Simulation summary

| crystal | space group | method | optical absorption threshold at 10 per micron [eV] | power reflection coefficient at 589 nm [%] | index of refraction at 589 nm | imaginary part of the refractive index at 589 nm | index of refraction at 193 nm | imaginary part of the refractive index at 193 nm |
|---|---|---|---|---|---|---|---|---|
| ordered W0.5Mo0.5STe | #6 | HSE06+D3(BJ) | 1.929 | 40.52 | 4.316 | 0.874 | 2.213 | 2.343 |
| Cu2BeGeS4 | #5 | DFT-HSE06 | 2.875 | 23.34 | 2.869 | 0.000 | 2.764 | 1.574 |
| Ir3RhP8 | P1 | LC-ωPBE | 6.487 | 23.63 | 2.892 | 0.000 | 4.126 | 0.075 |
| Ca2MgTe2S | Immm | DFT-HSE06 | 3.855 | 18.67 | 2.522 | 0.000 | 2.213 | 2.275 |